First-principles data

With learned potential, on a structure that it relaxed and DFT didn't, we obtain for a (115) slab of MnNi15Al4 (No. 123) (slab: large) an adsorption energy of H2O by a learned potential, on a structure that it relaxed and DFT didn't of -0.49 eV, an adsorption energy of NH3 by a learned potential, on a structure that it relaxed and DFT didn't of -0.80 eV and an adsorption energy of H2O less that of NH3 by a learned potential, on a structure that it relaxed and DFT didn't of 0.31 eV.